First-principles data

We ran r²SCAN+U+rVV10 on Co$_5$CrO$_{12}$ (P$\bar{1}$) and found that its volume is 10.0 Å³ per atom.
When Cs2ZnGeTe4 (I-42m) is calculated with r²SCAN+rVV10, the volume is 36.4 Å³ per atom.
When MgFeVO$_4$ (P4$_1$) is calculated with r²SCAN+U, the volume is 10.7 Å³ per atom.
When Sc$_2$FeCu (Fm$\bar{3}$m) is calculated with r²SCAN, the volume is 16.4 Å³ per atom.
When ordered Hf$_{0.5}$Zr$_{1.5}$Bi (Cmmm) is calculated with r²SCAN, the volume is 23.2 Å³ per atom.
When LiMnInBr4 (P21/m) is calculated with r²SCAN+U+rVV10, the volume is 29.1 Å³ per atom.
We ran r²SCAN+rVV10 on C$_9$H$_{15}$N$_3$O (P$\bar{1}$) and found that its volume is 8.0 Å³ per atom.
We ran r²SCAN on Na2Y2SnS6 (C2/m) and found that its volume is 24.1 Å³ per atom.
We ran r²SCAN on RhIr2 (P4/mmm) and found that its volume is 14.0 Å³ per atom.
When NaLiCeCl6 (P-31c) is calculated with r²SCAN+rVV10, the volume is 25.3 Å³ per atom.
We ran r²SCAN+rVV10 on CdClF2H (P21/m, No. 11) and found that its volume is 12.3 Å³ per atom.
When BaMg$_4$Zn (Pmma) is calculated with r²SCAN, the volume is 27.2 Å³ per atom.